[vdW-DF-C09] trigonal tellurium, at 3 GPa: lowest q = 0 optical phonon frequency ν_opt (minus sign if imaginary) = 67.08 cm⁻¹